Within a learned potential, which relaxed it where DFT didn't, Rb$_2$PtAs$_2$ in Cmcm is found to have a volume, as a learned potential alone relaxes it of 31.70 Å³ per atom, a formation energy, as a learned potential alone relaxes it of -0.515 eV per atom and an energy above rivals, as a learned potential alone relaxes it of 7 meV per atom.

Within a learned potential, which relaxed it where DFT didn't, BaPb$_2$FeO$_6$ in R3 is found to have a volume, as a learned potential alone relaxes it of 13.41 Å³ per atom, a formation energy, as a learned potential alone relaxes it of -1.563 eV per atom and an energy above rivals, as a learned potential alone relaxes it of 111 meV per atom.

Co$_4$B$_3$P in P2$_1$/m was studied in a learned potential, which relaxed it where DFT didn't, where its volume, as a learned potential alone relaxes it equals 8.60 Å³ per atom, its formation energy, as a learned potential alone relaxes it equals -0.352 eV per atom and its energy above rivals, as a learned potential alone relaxes it equals 66 meV per atom.

SrFe$_2$O$_4$ in R$\bar{3}$m was studied in a learned potential, which relaxed it where DFT didn't, where its volume, as a learned potential alone relaxes it equals 13.23 Å³ per atom, its formation energy, as a learned potential alone relaxes it equals -2.082 eV per atom and its energy above rivals, as a learned potential alone relaxes it equals 124 meV per atom.

Nb$_3$Fe$_4$Ge$_4$ in Immm was studied in a learned potential, which relaxed it where DFT didn't, where its volume, as a learned potential alone relaxes it equals 14.07 Å³ per atom, its formation energy, as a learned potential alone relaxes it equals -0.218 eV per atom and its energy above rivals, as a learned potential alone relaxes it equals 97 meV per atom.

Within the learned potential PET-MAD, at its own relaxed structure and not DFT's, SrB6O10 in P1 is found to have a volume, as a learned potential alone relaxes it of 7.97 Å³ per atom, a formation energy, as a learned potential alone relaxes it of -2.667 eV per atom and an energy above rivals, as a learned potential alone relaxes it of 88 meV per atom.

Na$_5$TlSe$_4$ in I$\bar{4}$2d was studied in a learned potential, which relaxed it where DFT didn't, where its volume, as a learned potential alone relaxes it equals 26.58 Å³ per atom, its formation energy, as a learned potential alone relaxes it equals -0.906 eV per atom and its energy above rivals, as a learned potential alone relaxes it equals 147 meV per atom.

Cs$_2$As$_4$O$_7$ in C2 was studied in the learned potential PET-MAD, at its own relaxed structure and not DFT's, where its volume, as a learned potential alone relaxes it equals 21.21 Å³ per atom, its formation energy, as a learned potential alone relaxes it equals -1.464 eV per atom and its energy above rivals, as a learned potential alone relaxes it equals 38 meV per atom.

LuVCo$_2$Sb$_2$ in I$\bar{4}$2d was studied in a learned potential, which relaxed it where DFT didn't, where its volume, as a learned potential alone relaxes it equals 17.86 Å³ per atom, its formation energy, as a learned potential alone relaxes it equals -0.536 eV per atom and its energy above rivals, as a learned potential alone relaxes it equals 18 meV per atom.

Li$_3$RhGe in P6$_3$mc was studied in the learned potential PET-MAD, at its own relaxed structure and not DFT's, where its volume, as a learned potential alone relaxes it equals 14.25 Å³ per atom, its formation energy, as a learned potential alone relaxes it equals -0.418 eV per atom and its energy above rivals, as a learned potential alone relaxes it equals 36 meV per atom.

Within a learned potential, which relaxed it where DFT didn't, Li$_2$EuLuO$_4$ in I$\bar{4}$m2 is found to have a volume, as a learned potential alone relaxes it of 12.68 Å³ per atom, a formation energy, as a learned potential alone relaxes it of -3.082 eV per atom and an energy above rivals, as a learned potential alone relaxes it of 55 meV per atom.

KBa$_2$CrTe$_4$ in C222$_1$ was studied in a learned potential, which relaxed it where DFT didn't, where its volume, as a learned potential alone relaxes it equals 35.83 Å³ per atom, its formation energy, as a learned potential alone relaxes it equals -1.216 eV per atom and its energy above rivals, as a learned potential alone relaxes it equals 188 meV per atom.

La$_7$Pt$_4$As$_6$ in R3m was studied in the learned potential PET-MAD, at its own relaxed structure and not DFT's, where its volume, as a learned potential alone relaxes it equals 25.78 Å³ per atom, its formation energy, as a learned potential alone relaxes it equals -1.545 eV per atom and its energy above rivals, as a learned potential alone relaxes it equals 33 meV per atom.

Within a learned potential, which relaxed it where DFT didn't, BaMnBeAs2 in I-4m2 is found to have a volume, as a learned potential alone relaxes it of 21.65 Å³ per atom, a formation energy, as a learned potential alone relaxes it of -0.763 eV per atom and an energy above rivals, as a learned potential alone relaxes it of 48 meV per atom.

Within the learned potential PET-OMATPES, at its own relaxed structure and not DFT's, GdZr4C4N in P4/nmm is found to have a volume, as a learned potential alone relaxes it of 13.53 Å³ per atom, a formation energy, as a learned potential alone relaxes it of -1.141 eV per atom and an energy above rivals, as a learned potential alone relaxes it of 33 meV per atom.

BaCdSb in C2/m was studied in a learned potential, which relaxed it where DFT didn't, where its volume, as a learned potential alone relaxes it equals 31.33 Å³ per atom, its formation energy, as a learned potential alone relaxes it equals -0.841 eV per atom and its energy above rivals, as a learned potential alone relaxes it equals 21 meV per atom.

Within a learned potential, which relaxed it where DFT didn't, CuFePO$_5$ in C2/c is found to have a volume, as a learned potential alone relaxes it of 10.63 Å³ per atom, a formation energy, as a learned potential alone relaxes it of -1.882 eV per atom and an energy above rivals, as a learned potential alone relaxes it of 15 meV per atom.

Within the learned potential PET-OMATPES, at its own relaxed structure and not DFT's, CoS$_4$ in P$\bar{1}$ is found to have a volume, as a learned potential alone relaxes it of 22.70 Å³ per atom, a formation energy, as a learned potential alone relaxes it of -0.216 eV per atom and an energy above rivals, as a learned potential alone relaxes it of 57 meV per atom.

Within a learned potential, which relaxed it where DFT didn't, RbCu3GeAs2 in Pnma is found to have a volume, as a learned potential alone relaxes it of 20.30 Å³ per atom, a formation energy, as a learned potential alone relaxes it of -0.089 eV per atom and an energy above rivals, as a learned potential alone relaxes it of 124 meV per atom.

Within the learned potential PET-MAD, at its own relaxed structure and not DFT's, Sr5Mg3 in I4/mcm is found to have a volume, as a learned potential alone relaxes it of 43.71 Å³ per atom, a formation energy, as a learned potential alone relaxes it of -0.011 eV per atom and an energy above rivals, as a learned potential alone relaxes it of 60 meV per atom.

Na$_6$Mn$_5$Te$_8$ in C2 was studied in a learned potential, which relaxed it where DFT didn't, where its volume, as a learned potential alone relaxes it equals 32.93 Å³ per atom, its formation energy, as a learned potential alone relaxes it equals -0.788 eV per atom and its energy above rivals, as a learned potential alone relaxes it equals 57 meV per atom.

BaSrF4 in P21/m was studied in a learned potential, which relaxed it where DFT didn't, where its volume, as a learned potential alone relaxes it equals 16.97 Å³ per atom, its formation energy, as a learned potential alone relaxes it equals -4.152 eV per atom and its energy above rivals, as a learned potential alone relaxes it equals 81 meV per atom.

Within the learned potential PET-MAD, at its own relaxed structure and not DFT's, CsBiO$_3$ in Pm$\bar{3}$m is found to have a volume, as a learned potential alone relaxes it of 16.40 Å³ per atom, a formation energy, as a learned potential alone relaxes it of -1.054 eV per atom and an energy above rivals, as a learned potential alone relaxes it of 184 meV per atom.

BaPdCl$_6$ in R$\bar{3}$ was studied in a learned potential, which relaxed it where DFT didn't, where its volume, as a learned potential alone relaxes it equals 23.78 Å³ per atom, its formation energy, as a learned potential alone relaxes it equals -1.394 eV per atom and its energy above rivals, as a learned potential alone relaxes it equals 32 meV per atom.

Na$_4$Fe$_2$O$_5$ in P$\bar{1}$ was studied in a learned potential, which relaxed it where DFT didn't, where its volume, as a learned potential alone relaxes it equals 14.17 Å³ per atom, its formation energy, as a learned potential alone relaxes it equals -1.688 eV per atom and its energy above rivals, as a learned potential alone relaxes it equals 74 meV per atom.

Within the learned potential PET-OMATPES, at its own relaxed structure and not DFT's, EuO$_3$H$_4$Cl in P2$_1$/m is found to have a volume, as a learned potential alone relaxes it of 11.12 Å³ per atom, a formation energy, as a learned potential alone relaxes it of -1.661 eV per atom and an energy above rivals, as a learned potential alone relaxes it of 25 meV per atom.

Within a learned potential, which relaxed it where DFT didn't, LaHf$_4$Zn$_8$ in P6/mmm is found to have a volume, as a learned potential alone relaxes it of 18.10 Å³ per atom, a formation energy, as a learned potential alone relaxes it of -0.258 eV per atom and an energy above rivals, as a learned potential alone relaxes it of 7 meV per atom.

MnSc$_3$S$_4$ in R3m was studied in the learned potential PET-OMATPES, at its own relaxed structure and not DFT's, where its volume, as a learned potential alone relaxes it equals 18.35 Å³ per atom, its formation energy, as a learned potential alone relaxes it equals -1.824 eV per atom and its energy above rivals, as a learned potential alone relaxes it equals 102 meV per atom.

Li2CaCdN2 in P-4m2 was studied in a learned potential, which relaxed it where DFT didn't, where its volume, as a learned potential alone relaxes it equals 14.01 Å³ per atom, its formation energy, as a learned potential alone relaxes it equals -0.395 eV per atom and its energy above rivals, as a learned potential alone relaxes it equals 78 meV per atom.

KNaO in P-1 was studied in a learned potential, which relaxed it where DFT didn't, where its volume, as a learned potential alone relaxes it equals 18.13 Å³ per atom, its formation energy, as a learned potential alone relaxes it equals -1.264 eV per atom and its energy above rivals, as a learned potential alone relaxes it equals 46 meV per atom.

La$_2$Ti$_3$Si$_2$O$_{13}$ in P1 was studied in a learned potential, which relaxed it where DFT didn't, where its volume, as a learned potential alone relaxes it equals 12.08 Å³ per atom, its formation energy, as a learned potential alone relaxes it equals -3.388 eV per atom and its energy above rivals, as a learned potential alone relaxes it equals 77 meV per atom.

Within a learned potential, which relaxed it where DFT didn't, Cs$_4$CuHgO$_4$ in C2/c is found to have a volume, as a learned potential alone relaxes it of 26.81 Å³ per atom, a formation energy, as a learned potential alone relaxes it of -1.115 eV per atom and an energy above rivals, as a learned potential alone relaxes it of 87 meV per atom.